A-lanthanum oxide, titanium dopant on a lanthanum site, charge +2, spin 1/2, about Cs symmetry, nucleus: La with 7 O at 2.34 to 2.80 Å, 2.8 Å from the atom with the most spin, mean of 2 alike by PBEsol on HSE06 geometries (remark: the isotropic part lacks core polarization) -> isotropic ¹³⁹La hyperfine coupling a -8.18 MHz, axial ¹³⁹La hyperfine coupling b (A∥ = a + 2b) -0.58 MHz